First-principles data

Y2RhCu (space group #11) was studied in r2SCAN, where its intensity reflection coefficient at 450 nm equals 52 %, its intensity reflection coefficient at 550 nm equals 50 %, its intensity reflection coefficient at 633 nm equals 52 % and its intensity reflection coefficient at 650 nm equals 52 %.

Y4Ni2In5 (space group #10) was studied in r2SCAN, where its intensity reflection coefficient at 450 nm equals 48 %, its intensity reflection coefficient at 550 nm equals 52 %, its intensity reflection coefficient at 633 nm equals 56 % and its intensity reflection coefficient at 650 nm equals 57 %.

Within r2SCAN, Y3Ni3In (space group #63) is found to have an intensity reflection coefficient at 450 nm of 53 %, an intensity reflection coefficient at 550 nm of 55 %, an intensity reflection coefficient at 633 nm of 56 % and an intensity reflection coefficient at 650 nm of 56 %.

Nb2Ru5B2Sb (space group #127) was studied in r2SCAN, where its intensity reflection coefficient at 450 nm equals 54 %, its intensity reflection coefficient at 550 nm equals 54 %, its intensity reflection coefficient at 633 nm equals 55 % and its intensity reflection coefficient at 650 nm equals 54 %.

Within r²SCAN+rVV10, Ba2SrAg3Bi4 (space group P-4m2) is found to have an intensity reflection coefficient at 450 nm of 46 %, an intensity reflection coefficient at 550 nm of 42 %, an intensity reflection coefficient at 633 nm of 41 % and an intensity reflection coefficient at 650 nm of 40 %.

Within r²SCAN+rVV10, Sr2La4Sb3N2 (space group #139) is found to have an intensity reflection coefficient at 450 nm of 38 %, an intensity reflection coefficient at 550 nm of 31 %, an intensity reflection coefficient at 633 nm of 30 % and an intensity reflection coefficient at 650 nm of 30 %.

Within r2SCAN, GdFeSi (space group P4/nmm) is found to have an intensity reflection coefficient at 450 nm of 42 %, an intensity reflection coefficient at 550 nm of 46 %, an intensity reflection coefficient at 633 nm of 48 % and an intensity reflection coefficient at 650 nm of 48 %.

Within r2SCAN, Zr3Ni6Zn2 (space group #229) is found to have an intensity reflection coefficient at 450 nm of 61 %, an intensity reflection coefficient at 550 nm of 65 %, an intensity reflection coefficient at 633 nm of 66 % and an intensity reflection coefficient at 650 nm of 66 %.

Within r2SCAN, SrZnSn (space group #194) is found to have an intensity reflection coefficient at 450 nm of 38 %, an intensity reflection coefficient at 550 nm of 54 %, an intensity reflection coefficient at 633 nm of 57 % and an intensity reflection coefficient at 650 nm of 58 %.

Within r2SCAN, Ca4PtAg (space group #123) is found to have an intensity reflection coefficient at 450 nm of 69 %, an intensity reflection coefficient at 550 nm of 79 %, an intensity reflection coefficient at 633 nm of 72 % and an intensity reflection coefficient at 650 nm of 71 %.

Within r2SCAN, Pd5Sn (space group Cmme) is found to have an intensity reflection coefficient at 450 nm of 58 %, an intensity reflection coefficient at 550 nm of 62 %, an intensity reflection coefficient at 633 nm of 65 % and an intensity reflection coefficient at 650 nm of 66 %.

Within r2SCAN, CaBe13 (space group #226) is found to have an intensity reflection coefficient at 450 nm of 49 %, an intensity reflection coefficient at 550 nm of 59 %, an intensity reflection coefficient at 633 nm of 56 % and an intensity reflection coefficient at 650 nm of 57 %.

Within r2SCAN, La2Pd4Ga3 (space group Cmce) is found to have an intensity reflection coefficient at 450 nm of 47 %, an intensity reflection coefficient at 550 nm of 50 %, an intensity reflection coefficient at 633 nm of 54 % and an intensity reflection coefficient at 650 nm of 55 %.

D024 DyAl3 was studied in r2SCAN, where its intensity reflection coefficient at 450 nm equals 60 %, its intensity reflection coefficient at 550 nm equals 59 %, its intensity reflection coefficient at 633 nm equals 59 % and its intensity reflection coefficient at 650 nm equals 59 %.

Hf5Rh3 (space group #123) was studied in r2SCAN, where its intensity reflection coefficient at 450 nm equals 46 %, its intensity reflection coefficient at 550 nm equals 55 %, its intensity reflection coefficient at 633 nm equals 53 % and its intensity reflection coefficient at 650 nm equals 54 %.

MgCu4Zn8 (space group #87) was studied in r2SCAN, where its intensity reflection coefficient at 450 nm equals 71 %, its intensity reflection coefficient at 550 nm equals 66 %, its intensity reflection coefficient at 633 nm equals 64 % and its intensity reflection coefficient at 650 nm equals 64 %.

Within r2SCAN, U2Co2Sn (space group #127) is found to have an intensity reflection coefficient at 450 nm of 55 %, an intensity reflection coefficient at 550 nm of 57 %, an intensity reflection coefficient at 633 nm of 58 % and an intensity reflection coefficient at 650 nm of 58 %.

Within r2SCAN, BaZnAsO (space group P-3m1) is found to have an intensity reflection coefficient at 450 nm of 27 %, an intensity reflection coefficient at 550 nm of 25 %, an intensity reflection coefficient at 633 nm of 26 % and an intensity reflection coefficient at 650 nm of 26 %.

Ca2YSnO (space group P4/mmm) was studied in r2SCAN, where its intensity reflection coefficient at 450 nm equals 40 %, its intensity reflection coefficient at 550 nm equals 33 %, its intensity reflection coefficient at 633 nm equals 26 % and its intensity reflection coefficient at 650 nm equals 27 %.

Within r2SCAN, SrCu6Ge2 (space group #123) is found to have an intensity reflection coefficient at 450 nm of 54 %, an intensity reflection coefficient at 550 nm of 61 %, an intensity reflection coefficient at 633 nm of 63 % and an intensity reflection coefficient at 650 nm of 63 %.

Pt3GaB (space group #155) was studied in r2SCAN, where its intensity reflection coefficient at 450 nm equals 52 %, its intensity reflection coefficient at 550 nm equals 60 %, its intensity reflection coefficient at 633 nm equals 61 % and its intensity reflection coefficient at 650 nm equals 61 %.

Ba2NiCuSb2 (space group #187) was studied in r²SCAN+rVV10, where its intensity reflection coefficient at 450 nm equals 26 %, its intensity reflection coefficient at 550 nm equals 38 %, its intensity reflection coefficient at 633 nm equals 35 % and its intensity reflection coefficient at 650 nm equals 35 %.

Within r2SCAN, La4AuGaN (space group #63) is found to have an intensity reflection coefficient at 450 nm of 51 %, an intensity reflection coefficient at 550 nm of 48 %, an intensity reflection coefficient at 633 nm of 52 % and an intensity reflection coefficient at 650 nm of 52 %.

Within r2SCAN, TaNbVW (space group #216) is found to have an intensity reflection coefficient at 450 nm of 51 %, an intensity reflection coefficient at 550 nm of 52 %, an intensity reflection coefficient at 633 nm of 52 % and an intensity reflection coefficient at 650 nm of 52 %.